Computed values

CsPt2S3 [No. 166]; r2SCAN+rVV10; energy to give off solid S: 0.91 eV per S atom; mass that the first step gives off as S: 2.6 %
KNaS [No. 62]; r²SCAN; energy to give off solid S: 3.88 eV per S atom; mass that the first step gives off as S: 34.1 %
Cu3PS4 [Pmn21]; r²SCAN; energy to give off solid S: 0.65 eV per S atom; mass that the first step gives off as S: 30.5 %
PtS [P42/mmc]; r²SCAN; energy to give off solid S: 1.09 eV per S atom; mass that the first step gives off as S: 14.1 %
RbNaS [No. 129]; r²SCAN; energy to give off solid S: 3.84 eV per S atom; mass that the first step gives off as S: 22.8 %
CuPS3 [P42/mnm]; r2SCAN+rVV10; energy to give off solid S: 0.22 eV per S atom; mass that the first step gives off as S: 8.4 %
KBiP2S6 [No. 4]; r2SCAN+rVV10; energy to give off solid S: 0.62 eV per S atom; mass that the first step gives off as S: 19.1 %
KCu2S3 [No. 63]; r2SCAN+rVV10 (remark: the crystal is unstable); energy to give off solid S: -0.15 eV per S atom
KLiS [No. 129]; r²SCAN; energy to give off solid S: 4.03 eV per S atom; mass that the first step gives off as S: 20.5 %
CuHg2AlS4 [No. 121]; r²SCAN (remark: the crystal is unstable); energy to give off solid S: 0.35 eV per S atom
InSiS3 [No. 162]; r²SCAN (remark: the crystal is unstable); energy to give off solid S: 1.11 eV per S atom
Cu2GaS3 [No. 9]; r2SCAN+rVV10; energy to give off solid S: 0.61 eV per S atom; mass that the first step gives off as S: 3.6 %
OsPS [No. 14]; r2SCAN+rVV10 (remark: the crystal is unstable); energy to give off solid S: 0.83 eV per S atom
ScInS2 [No. 194]; r2SCANh (remark: the crystal is unstable); energy to give off solid S: 1.071 eV per S atom
AgRhS2 [No. 11]; r²SCAN; energy to give off solid S: 0.59 eV per S atom; mass that the first step gives off as S: 5.8 %